Simulation summary

At the HSE06 on r2SCAN geometries level, a Zn atom (bonded to 5 O at 1.94 to 2.33 Å) in InGaZnO4 in the amorphous phase (pristine, quenched model 1) (remark: such values missed their lab check; a learned potential made the glass) shows an electric quadrupole interaction constant C_Q(⁶⁷Zn) of -18.6 MHz. According to RPBE at r2SCAN's lattice, substitutional Mg on the Si site adjacent to substitutional N on the O site in alpha-quartz silica in P3_221, trigonal (charge +1, C1 symmetry, local vibrational mode: the only one, mainly a stretch of O-N) (remark: its lab check passed, but had no case like this) has a harmonic vibrational wavenumber of 1333 cm⁻¹.